Crystal	Space group	Method	Energy of formation [eV/atom]
MnFePt3Ni3	C2/m	GGA-PBEsol	-0.20
Sr2PtH4	I4/mmm	SCAN+rVV10	-0.73